formula & space group & system & theory & wire grid polarizer contrast ratio at 365 nm [dB] & pass-axis transmittance of the wire grid at 365 nm [%] \\
\hline
Cu₂CdO₄ (copper cadmium oxide) & I4₁/a, #88 & gap: G0W0, wavelength: 365, period: 100, width: 30, height: 150 & Meep, on r2SCAN+U with the gap of G0W0 from r2SCAN & 34.9 & 63 \\